Computed values

C$_{32}$H$_{26}$F$_{10}$N$_{2}$O$_{4}$ (P-1, No. 2) | r2SCAN+rVV10 | average net Bader charge per C atom: 0.35 e | average net Bader charge per H atom: 0.12 e | average net Bader charge per O atom: -1.23 e | average net Bader charge per N atom: -1.34 e | average net Bader charge per F atom: -0.67 e
ZnC$_{4}$N$_{2}$H$_{4}$I$_{2}$ (P2$_{1}$/m, No. 11) | r2SCAN+rVV10 | average net Bader charge per Zn atom: 0.97 e | average net Bader charge per C atom: 0.56 e | average net Bader charge per N atom: -1.34 e | average net Bader charge per H atom: 0.13 e | average net Bader charge per I atom: -0.53 e
SrCuSi (P-6m2) | r2SCAN | average net Bader charge per Sr atom: 1.39 e | average net Bader charge per Cu atom: -0.61 e | average net Bader charge per Si atom: -0.78 e
ScCo4Cu (F-43m) | r2SCAN | average net Bader charge per Sc atom: 1.55 e | average net Bader charge per Co atom: -0.34 e | average net Bader charge per Cu atom: -0.17 e
Ge$_{2}$MgNa$_{4}$Se$_{6}$ (C2, No. 5) | r2SCAN | average net Bader charge per Na atom: 0.86 e | average net Bader charge per Mg atom: 1.68 e | average net Bader charge per Ge atom: 0.81 e | average net Bader charge per Se atom: -1.12 e
Mg$_{2}$MoO$_{7}$Se (P2$_{1}$, No. 4) | r2SCAN | average net Bader charge per Mg atom: 1.78 e | average net Bader charge per Mo atom: 2.76 e | average net Bader charge per Se atom: 2.12 e | average net Bader charge per O atom: -1.20 e
Al$_{7}$Ni$_{2}$Y$_{3}$ (R-3m, No. 166) | r2SCAN | average net Bader charge per Y atom: 1.48 e | average net Bader charge per Ni atom: -2.75 e | average net Bader charge per Al atom: 0.15 e
InPd$_{5}$Zn$_{2}$ (I4/mmm, No. 139) | r2SCAN | average net Bader charge per Pd atom: -0.36 e | average net Bader charge per Zn atom: 0.49 e | average net Bader charge per In atom: 0.81 e
AlMnRhRu (F-43m, No. 216) | r2SCAN | average net Bader charge per Mn atom: 0.80 e | average net Bader charge per Ru atom: -1.33 e | average net Bader charge per Rh atom: -1.43 e | average net Bader charge per Al atom: 1.96 e
As$_{3}$Eu$_{3}$OTa (Pnma, No. 62) | r2SCAN+rVV10 | average net Bader charge per Eu atom: 1.45 e | average net Bader charge per Ta atom: 1.66 e | average net Bader charge per As atom: -1.57 e | average net Bader charge per O atom: -1.32 e
O$_{4}$Y$_{2}$ (C2/m, No. 12) | r2SCAN | average net Bader charge per Y atom: 2.24 e | average net Bader charge per O atom: -1.12 e
Rb4CdV5O15Cl (P4) | r2SCAN | average net Bader charge per Rb atom: 0.89 e | average net Bader charge per Cd atom: 1.39 e | average net Bader charge per V atom: 2.26 e | average net Bader charge per O atom: -1.04 e | average net Bader charge per Cl atom: -0.73 e